DFT results

Formula; Case; Functional; Result
N + Zn system (two neutral atoms in free space); lowest of the calculated electronic states; scalar-relativistic r2SCAN; "highest occupied molecular orbital (HOMO) energy at r = 0.4 Å -7.05 eV; highest occupied molecular orbital (HOMO) energy at r = 0.45 Å -6.71 eV; highest occupied molecular orbital (HOMO) energy at r = 0.5 Å -6.73 eV; highest occupied molecular orbital (HOMO) energy at r = 0.6 Å -6.84 eV; highest occupied molecular orbital (HOMO) energy at r = 0.7 Å -6.43 eV; highest occupied molecular orbital (HOMO) energy at r = 0.8 Å -6.43 eV"
an isolated pair of neutral In and Os atoms; lowest electronic state found; scalar-relativistic r2SCAN; "highest occupied molecular orbital (HOMO) energy at r = 0.9 Å -6.14 eV; highest occupied molecular orbital (HOMO) energy at r = 1 Å -5.83 eV; highest occupied molecular orbital (HOMO) energy at r = 1.1 Å -5.64 eV; highest occupied molecular orbital (HOMO) energy at r = 1.2 Å -5.37 eV; highest occupied molecular orbital (HOMO) energy at r = 1.3 Å -5.12 eV; highest occupied molecular orbital (HOMO) energy at r = 1.4 Å -4.99 eV"